Calculated properties

Formula & Symmetry & Case & Functional & Result \\
\hline
Ba$_{2}$ZrTiO$_{6}$ & P4/mmm, no. 123 & -2.4% biaxial strain in the (100) plane & PET-OMat-S (machine-learned potential) & E$_{strained}$ − E$_{unstrained}$ 17.04 meV per atom; ⟨σ$_{∥}$⟩ (tension positive) -8.383 GPa \\
TlO$_{4}$Cl & F-43m, no. 216 & +0.75% biaxial strain in the (110) plane & LDA & E$_{strained}$ − E$_{unstrained}$ 0.269 meV per atom; ⟨σ$_{∥}$⟩ (tension positive) 0.335 GPa \\
ordered LiCl$_{0.75}$Br$_{0.25}$ & C2/m, no. 12 & +1.5% biaxial strain in the (001) plane & MACE-MPA-0 (machine-learned potential) & E$_{strained}$ − E$_{unstrained}$ 1.496 meV per atom; ⟨σ$_{∥}$⟩ (tension positive) 0.839 GPa \\
In$_{2}$Ga$_{2}$Se$_{3}$Te & P3m1, no. 156 & +2.4% shear strain between [11-20] and [0001] & SevenNet-l3i5+D3(BJ) (machine-learned potential) & E$_{strained}$ − E$_{unstrained}$ 0.288 meV per atom; shear stress τ 0.136 GPa \\